Crystal  Space group  Theory  Result
K$_{2}$LiBS$_{3}$  C2  r²SCAN  average K Bader charge 0.83 e; average Li Bader charge 0.87 e; average B Bader charge 1.72 e; average S Bader charge -1.42 e
Y$_{6}$Sb$_{5}$Se  C2/m  r²SCAN+rVV10  Y 4d partial density of states at the Fermi level per eV per Y atom 0.30; Sb 5s partial density of states at the Fermi level per eV per Sb atom 0.001; Sb 5p partial density of states at the Fermi level per eV per Sb atom 0.061; Se 4p partial density of states at the Fermi level per eV per Se atom 0.035
C16H12O2  P21  r²SCAN+rVV10  elastic modulus c$_{11}$ 30.7 GPa; elastic modulus c$_{12}$ 7.9 GPa; elastic modulus c$_{13}$ 6.5 GPa; elastic modulus c$_{22}$ 15.0 GPa; elastic modulus c$_{23}$ 11.7 GPa; elastic modulus c$_{33}$ 19.2 GPa
NaLiGeBr$_{4}$  Imma  r²SCAN+rVV10  energy spacing of the two uppermost valence bands 0.11 eV